Computed values

DFT (r2SCAN) run on reduced-density amorphous InGaZnO4 (ρ = 5.24 g cm⁻³), O atom (bonded to 1 In and 3 Zn; to 3 Zn without the defect; 3.25 Å from the defect) at interstitial H (charge -1; as a hydroxyl; nearest metals Zn at 2.4 Å, Ga at 2.6 Å, In at 2.6 Å, In at 2.7 Å and Ga at 2.9 Å) (remark: such values missed their lab check; a learned potential made the glass; metals trap two of the electrons, and in HSE06 such forms are almost never as stable as charge +1) finished: C_Q(¹⁷O) = 1.17 MHz, quadrupole asymmetry parameter η = 0.78